Task: estimate the r²SCAN-D4//ωB97X-D3(BJ) result for the gas-phase dissociative electron attachment e⁻ + BCl2(OMe) → BCl2 + OCH3⁻ (remark: not checked against measurements).
Answer: thermochemical threshold at 0 K 4.05 eV

Task: estimate the RPBE on r²SCAN geometries result for an extra K atom in amorphous Ta36Si14N50 (relaxed from the largest voids, mean over sites) (remark: not checked against measurements; a learned potential made the glass; the glass settled further at some sites).
Answer: solution energy with respect to elemental bulk K 1.62 eV